Computed values

When the gas-phase dissociation SiI(NMe2)⁺ → Si(NMe2)⁺ + I is calculated with ωB97M-V//ωB97X-D3(BJ) (remark: not checked against measurements), the dissociation energy at 0 K is 0.95 eV.